First-principles data

Q: What does r²SCAN give for Ni12GeSi3 (space group P4/mmm)?
A: The free-carrier plasma energy without interband screening is 1.91 eV, the minimum unscreened ħω_p over polarizations is 1.81 eV, the energy of the lowest plasmon mode is 19.73 eV, the −ε′/ε″ (633 nm) is 0.46, the solar absorptivity of the opaque material is 33 % and the T_lum (film thickness 10 nm) is 17 %.

Q: What does r²SCAN give for TaCoCuAl (space group F-43m)?
A: The formation energy from the elements is -0.3 eV atom⁻¹.

Q: What does r²SCAN give for ZrRhPt (space group P63/mmc)?
A: The volume-normalised absorption cross-section of a small spherical particle in water over 400–700 nm is 9.3 μm²/μm³ and the volume-normalised absorption cross-section of a small spherical particle in water over 700–1350 nm is 4.6 μm²/μm³.

Q: What does r²SCAN give for SnNbSe2 (space group P-6m2)?
A: The elastic stiffness constant C11 is 126 GPa, the elastic stiffness constant C12 is 40.5 GPa, the elastic stiffness constant C13 is 21.6 GPa, the elastic stiffness constant C33 is 164 GPa and the elastic stiffness constant C44 is 9.6 GPa.